{"compound": "HfTi₃In₂C₂", "space_group": "P3m1", "method": "r2SCAN meta-GGA", "unscreened free-electron (Drude) plasma energy [eV]": 3.70, "smallest principal value of unscreened ħω_p [eV]": 1.73, "lowest plasmon excitation energy [eV]": 14.96, "solar absorptance of an opaque sample [%]": 48, "visible transmittance T_vis at a film thickness of 10 nm [%]": 23, "width of the hyperbolic frequency range [eV]": 0.00}